SrCa3Au4 (P3m1)
functional: r²SCAN
mass density: 6.761 g/cc
mean distance to the closest neighbouring atom: 2.930 angstrom
lattice parameter along the a axis: 4.701 angstrom
c lattice constant: 12.78 angstrom
Au-site bond length averaged over the 3 nearest neighbours: 2.803 angstrom

Sc5Si4 (C2/m, #12)
functional: r²SCAN
mass density: 3.314 g/cc
mean distance to the closest neighbouring atom: 2.608 angstrom
lattice parameter along the a axis: 9.900 angstrom
lattice constant b: 4.057 angstrom
c lattice constant: 9.093 angstrom
angle β between the conventional lattice vectors a and c: 112.3 deg

LaScNb2Si2 (Ima2)
functional: r²SCAN
mass density: 5.584 g/cc
mean distance to the closest neighbouring atom: 2.774 angstrom
lattice parameter along the a axis: 8.072 angstrom
lattice constant b: 7.808 angstrom
c lattice constant: 16.07 angstrom
La-site bond length averaged over the 15 nearest neighbours: 3.474 angstrom

Mn3Ga (Pm-3m)
functional: r²SCAN
mass density: 6.891 g/cc
mean distance to the closest neighbouring atom: 2.714 angstrom
lattice parameter along the a axis: 3.838 angstrom
Mn-site bond length averaged over the 12 nearest neighbours: 2.714 angstrom
lab value: Mn3Ga (tetragonal, I4/mmm): density 7184 kg/m³ (300 K, from X-ray cell)

ordered Al0.5In0.5 (Amm2, #38)
functional: PBEsol
mass density: 5.517 g/cc
mean distance to the closest neighbouring atom: 3.110 angstrom

W3VSe3Te5 (P3m1, #156)
functional: r²SCAN+rVV10
mass density: 8.569 g/cc
mean distance to the closest neighbouring atom: 2.626 angstrom
lattice parameter along the a axis: 3.467 angstrom
c lattice constant: 27.51 angstrom
W-site bond length averaged over the 6 nearest neighbours: 2.665 angstrom

MoCo3 (I4/mmm, #139)
functional: r²SCAN
mass density: 9.861 g/cc
mean distance to the closest neighbouring atom: 2.526 angstrom
lattice parameter along the a axis: 3.599 angstrom
c lattice constant: 7.093 angstrom
Co-site bond length averaged over the 12 nearest neighbours: 2.532 angstrom

MgZnInAl2 (I4mm, #107)
functional: r²SCAN
mass density: 4.284 g/cc
mean distance to the closest neighbouring atom: 2.644 angstrom
lattice parameter along the a axis: 4.071 angstrom
c lattice constant: 12.09 angstrom
In-site bond length averaged over the 5 nearest neighbours: 2.764 angstrom

Nb2SSeTe2 (P3m1), P3m1 order with 10% unlike pairs
functional: r²SCAN+rVV10
mass density: 6.335 g/cc
mean distance to the closest neighbouring atom: 2.623 angstrom
lattice parameter along the a axis: 3.554 angstrom
c lattice constant: 52.92 angstrom

Co8Fe4AlSi3 (Pm-3m, #221)
functional: r²SCAN
mass density: 7.566 g/cc
mean distance to the closest neighbouring atom: 2.416 angstrom
lattice parameter along the a axis: 5.614 angstrom
Al-site bond length averaged over the 8 nearest neighbours: 2.460 angstrom

W2Ru2Cu3Ni (Cm)
functional: r²SCAN
mass density: 13.07 g/cc
mean distance to the closest neighbouring atom: 2.549 angstrom
lattice parameter along the a axis: 7.239 angstrom
lattice constant b: 7.944 angstrom
c lattice constant: 7.236 angstrom
angle β between the conventional lattice vectors a and c: 90.02 deg

La6InGa2 (P-62m, #189)
functional: r²SCAN
mass density: 6.367 g/cc
mean distance to the closest neighbouring atom: 3.193 angstrom
lattice parameter along the a axis: 8.368 angstrom
c lattice constant: 4.678 angstrom
Ga-site bond length averaged over the 9 nearest neighbours: 3.296 angstrom